GFN1-xTB (tight binding) run on ordered Sn0.5Ge0.5 [#156], +1.5% biaxial strain in the (11-20) plane finished: elastic strain energy = 3.824 meV atom⁻¹, average in-plane normal stress (+ tensile, − compressive) = 1.404 GPa